Computed values

Mo₃NbS₄Se₄ (Cm), two-dimensional (2D) nanosheet, 2 layers by r²SCAN+D3(BJ) -> density of states within about 0.2 eV of the Fermi level 0.304 states/eV per atom
CrW (Pm-3m), (110) surface, 8.5 Å film by hybrid DFT (HSE06) -> density of states within about 0.2 eV of the Fermi level 0.587 states/eV per atom
Pt₂B (Pnnm), (010) surface, 5.6 Å film by DFT (r2SCAN) (remark: doubtful) -> density of states within about 0.2 eV of the Fermi level 0.492 states/eV per atom
ZrSc₂O (P6₃/mmc) by DFT (r2SCAN) -> density of states within about 0.2 eV of the Fermi level 0.784 states/eV per atom
AlIrSc₂ (P4/mmm), (110) surface, 4.7 Å film by hybrid DFT (HSE06) (remark: doubtful: the k-mesh, or the interpolation on it, may be too coarse) -> density of states within about 0.2 eV of the Fermi level 0.491 states/eV per atom
K2AgAuTe2 (P-6m2) by DFT (r2SCAN) -> density of states within about 0.2 eV of the Fermi level 0.028 states/eV per atom
ZnRu₄V₃ (R-3m) by DFT-PBEsol -> density of states within about 0.2 eV of the Fermi level 0.590 states/eV per atom, shear modulus (Hill average) 115.8 GPa, Young's modulus (Hill average) 303.3 GPa, elastic constant C11 421.2 GPa, elastic constant C12 187.2 GPa, elastic constant C13 187.8 GPa
Ta₂C (P-31m) by DFT-PBEsol -> density of states within about 0.2 eV of the Fermi level 0.359 states/eV per atom
MoHfSi₄ (P4/mmm) by TM -> density of states within about 0.2 eV of the Fermi level 0.264 states/eV per atom
Ga₂ZnRuSc₄ (R-3m), (10-10) surface, 6.7 Å film by DFT (r2SCAN) -> density of states within about 0.2 eV of the Fermi level 0.610 states/eV per atom
NiCuTe, (001) film, about 12 Å thick (on the ordered crystal's own axes), with Ag for the outermost Cu by rVV10 -> density of states within about 0.2 eV of the Fermi level 0.684 states/eV per atom
Pt₂FeTi, thin (100)-oriented layer, about 8 Å thick ({110} on the underlying tetragonal axes) by DFT (LDA) (remark: doubtful) -> density of states within about 0.2 eV of the Fermi level 1.012 states/eV per atom, spin polarisation near the Fermi level -52.19 %, largest spin moment on one atom 2.931 μB
Ag₂Ba₄N (P2₁/m), (010) surface, 11.5 Å film by hybrid DFT (HSE06) (remark: doubtful: the cells may differ in a second way, such as a distortion that only some of them made, so their differences needn't come from the stated change) -> density of states within about 0.2 eV of the Fermi level 0.727 states/eV per atom
MoTi₅ (P-1), (001) surface, 13.2 Å film by DFT (r2SCAN) -> density of states within about 0.2 eV of the Fermi level 1.420 states/eV per atom
Fe4GaAl5 (P4/mmm) by DFT-PBEsol -> density of states within about 0.2 eV of the Fermi level 0.692 states/eV per atom, spin polarisation near the Fermi level -50.73 %, shear modulus (Hill average) 86.21 GPa, Young's modulus (Hill average) 217.3 GPa, elastic constant C11 258.3 GPa, elastic constant C12 116.3 GPa
V₂Se₃ (P2₁/m), (010) surface, 8.2 Å film by DFT (r2SCAN) -> density of states within about 0.2 eV of the Fermi level 0.681 states/eV per atom
Ca₇Ba₂ (P-31m), (0001) surface, 9.7 Å film by DFT (r2SCAN) -> density of states within about 0.2 eV of the Fermi level 1.714 states/eV per atom
PtZr₂Ge₂ (C2/m) by DFT (r2SCAN) -> density of states within about 0.2 eV of the Fermi level 0.416 states/eV per atom
Cu₄Ru₂La₃ (C2/m) by optB88-vdW -> density of states within about 0.2 eV of the Fermi level 0.634 states/eV per atom
SrMg6La5 (Immm), (001) surface, 8.4 Å film by DFT (r2SCAN) (remark: doubtful) -> density of states within about 0.2 eV of the Fermi level 1.343 states/eV per atom
WTa₃HfC₅ (I4mm) by DFT (r2SCAN) -> density of states within about 0.2 eV of the Fermi level 0.313 states/eV per atom
ordered ZrSe₀.₅Te₁.₅ (Pm), two-dimensional (2D) nanosheet, 1 layer by DFT (LDA) -> density of states within about 0.2 eV of the Fermi level 0.237 states/eV per atom
BiSn₄In₁₀ (I4/m), (100) surface, 11.2 Å film by hybrid DFT (HSE06) (remark: doubtful) -> density of states within about 0.2 eV of the Fermi level 0.256 states/eV per atom
NiCaSi₂ (P6₃/mmc) by r²SCAN+rVV10 -> density of states within about 0.2 eV of the Fermi level 0.295 states/eV per atom
YCuIn (P-62m), (10-10) surface, 19.3 Å film by DFT (r2SCAN) (remark: doubtful) -> density of states within about 0.2 eV of the Fermi level 0.582 states/eV per atom
Mo₂Y₂Ge₂C (C2/m), (100) surface, 13.7 Å film by DFT (r2SCAN) -> density of states within about 0.2 eV of the Fermi level 0.427 states/eV per atom
Cu₆Pd₅Pt (Cmmm), (010) surface, 6.3 Å film by DFT (r2SCAN) -> density of states within about 0.2 eV of the Fermi level 1.149 states/eV per atom
CuNi₂Co (R-3m), (11-20) surface, 3.7 Å film by DFT (LDA) -> density of states within about 0.2 eV of the Fermi level 2.883 states/eV per atom, largest spin moment on one atom 0.000 μB
MgLaPd2Ge2 (P-3m1), (10-10) surface, 3.7 Å film by v2-sregTM -> density of states within about 0.2 eV of the Fermi level 0.646 states/eV per atom
VW2Cr3 (P4/mmm), (110) surface, 6.3 Å film by DFT-PBEsol -> density of states within about 0.2 eV of the Fermi level 1.224 states/eV per atom
Co2Pd3Ni (P3m1), (11-20) surface, 6.6 Å film by DFT-PBEsol -> density of states within about 0.2 eV of the Fermi level 1.434 states/eV per atom, spin polarisation near the Fermi level -53.09 %, largest spin moment on one atom 2.002 μB
Al₅CuIr₄ (P4/mmm) by r²SCAN+SOC -> density of states within about 0.2 eV of the Fermi level 0.180 states/eV per atom